1. Ni3Sn-type InTi₃ (101̄0) surface, d_slab = 10.1 Å: DFT-HSE06 (remark: doubtful: it includes the strain energy of another functional's geometry) surface energy per unit area 1.90 J/m²
2. HfZr4C5 (space group I4/mmm), (110) surface, 4.7 Å film: PET-OMat-S (machine-learned potential) surface energy per unit area 1.63 J/m²
3. GeS₂ (100) surface (space group No. 43), d_slab = 6.4 Å: DFT-PBEsol surface energy per unit area 0.41 J/m²
4. In3Al2P4As (space group Imm2), (100) surface, 8.1 Å film: PET-MAD-S 1.6 (machine-learned potential) surface energy per unit area 0.78 J/m²
5. AuCu3-type Sn₃Yb (111) surface, d_slab = 8.0 Å: r2SCAN+D3(BJ) (remark: doubtful: it includes the strain energy of another functional's geometry) surface energy per unit area 0.73 J/m²
6. Ca₂FP (010) surface (space group No. 59), d_slab = 4.2 Å: DFT-r2SCAN surface energy per unit area 0.70 J/m²
7. AgIn₂Ni₂ (112̄0) surface (space group No. 156), d_slab = 6.4 Å: DFT-PBEsol surface energy per unit area 1.19 J/m²
8. IrO₄Ta (001) surface (space group No. 12), d_slab = 12.7 Å: DFT-HSE06 surface energy per unit area 1.22 J/m²
9. PdTi₂Zn (100) surface (space group No. 139), d_slab = 3.8 Å: DFT-PBEsol surface energy per unit area 1.80 J/m²
10. Ag₂Al₂La (100) surface (space group No. 129), d_slab = 13.2 Å: DFT-r2SCAN surface energy per unit area 1.19 J/m²
11. CoO₅SrTe (010) surface (space group No. 15), d_slab = 9.4 Å: DFT-r2SCAN surface energy per unit area 1.64 J/m²
12. Pb₆S₅Te (100) surface (space group No. 12), d_slab = 10.4 Å: DFT-PBEsol surface energy per unit area 0.46 J/m²
13. Ge₂Sc₇Te₂ (010) surface (space group No. 44), d_slab = 13.7 Å: BEEF-vdW (remark: doubtful: it includes the strain energy of another functional's geometry) surface energy per unit area 1.44 J/m²
14. C₂Nb₂Ti (110) surface (space group No. 15), d_slab = 17.8 Å: DFT-PBEsol surface energy per unit area 3.42 J/m²
15. ordered Ga₀.₆Al₀.₄As₀.₄Sb₀.₆ (100) surface (space group No. 119), d_slab = 4.2 Å: PBEsol+D3(BJ) (remark: doubtful: it includes the strain energy of another functional's geometry) surface energy per unit area 0.78 J/m²
16. C₄Hf₅N (100) surface (space group No. 12), d_slab = 9.4 Å: DFT-r2SCAN surface energy per unit area 4.28 J/m²
17. Cu₄Ge₄Ta₅ (101) surface (space group No. 87), d_slab = 10.3 Å: r2SCAN+SOC (remark: doubtful: it includes the strain energy of another functional's geometry) surface energy per unit area 2.30 J/m²
18. HNSr (100) surface (space group No. 107), d_slab = 9.4 Å: PET-OMAD-S (machine-learned potential) surface energy per unit area 0.76 J/m²
19. SnTe₄Y₄ (010) surface (space group No. 12), d_slab = 4.3 Å: DFT-PBEsol surface energy per unit area 0.72 J/m²
20. AuBaSn (100) surface (space group No. 44), d_slab = 7.4 Å: r2SCAN+SOC (remark: doubtful: it includes the strain energy of another functional's geometry) surface energy per unit area 0.72 J/m²
21. Sr4Mg3Ag (space group P4/mmm), (110) surface, 8.6 Å film: HISS (remark: doubtful: it includes the strain energy of another functional's geometry) surface energy per unit area 0.50 J/m²
22. AlInScY (110) surface (space group No. 216), d_slab = 10.0 Å: DFT-HSE06 (remark: doubtful: it includes the strain energy of another functional's geometry) surface energy per unit area 1.03 J/m²
23. NScTi (100) surface (space group No. 62), d_slab = 10.6 Å: PET-OMAD-S (machine-learned potential) (remark: doubtful: the cells may differ in a second way, such as a distortion that only some of them made, so their differences needn't come from the stated change) surface energy per unit area 1.74 J/m²
24. AgCuSb (space group P4/nmm), (100) surface, 12.5 Å film: PET-OMat-S (machine-learned potential) surface energy per unit area 0.64 J/m²
25. AlCu₂Ni (112̄0) surface (space group No. 160), d_slab = 7.9 Å: DFT-r2SCAN surface energy per unit area 1.65 J/m²
26. CaP₄ (010) surface (space group No. 14), d_slab = 12.9 Å: DFT (LDA) (remark: doubtful: it includes the strain energy of another functional's geometry) surface energy per unit area 0.93 J/m²
27. Ge₂OSc₄ (100) surface (space group No. 139), d_slab = 4.1 Å: DFT-HSE06 (remark: doubtful: it includes the strain energy of another functional's geometry) surface energy per unit area 1.25 J/m²
28. C₂SbSiTi₄ (112̄0) surface (space group No. 187), d_slab = 7.8 Å: optPBE-vdW (remark: doubtful: it includes the strain energy of another functional's geometry) surface energy per unit area 1.92 J/m²
29. Ge₂Mo₃Si₄ (110) surface (space group No. 139), d_slab = 9.1 Å: BEEF-vdW (remark: doubtful: it includes the strain energy of another functional's geometry) surface energy per unit area 2.10 J/m²
30. CdS (112̄0) surface (space group No. 160), d_slab = 6.2 Å: DFT-HSE06 surface energy per unit area 0.41 J/m²
31. Mg2ZnO3 (space group Ama2), (010) surface, 4.0 Å film: rigid-ion Morse (force field) surface energy per unit area 0.91 J/m²
32. L10 RhV (110) surface, d_slab = 21.0 Å: DFT-PBEsol surface energy per unit area 2.89 J/m²